Computed values

Formula & Space group & Method & Remark & Result \\
\hline
Ag2CuSn & P3m1 & MACE-MPA-0 (machine-learned potential) & without LO-TO splitting & highest-frequency Γ mode without LO–TO splitting 181 cm-1 \\
Sn$_{8}$AuCu & C222 & PBEsol & - & volume per atom 24.1 Å^3/atom \\